| compound | space group | functional | volume per atom [A^3/atom] |
|---|---|---|---|
| MgZr4S8 | C2/m | r2SCAN meta-GGA | 21.9 |
| Ba₃SiO₈PH | C2 | r2SCAN meta-GGA | 14.2 |